Simulation summary

formula & symmetry & functional & remark & ΔHf [eV per atom] \\
\hline
La2YScGa4 & P4/mmm, tetragonal & PET-OMAD-S (machine-learned potential) & - & -0.61 \\
CsPbH & P2_1/m, monoclinic & r²SCAN & - & -0.26 \\
Mn3Al2Si & Cmmm, orthorhombic & r²SCAN & doubtful: it relaxed to a cell whose proportions differ from the given one's by over 8% & -0.31 \\
Sb2AgTe4 & P3m1, trigonal & r2SCAN+rVV10 & - & 0.06 \\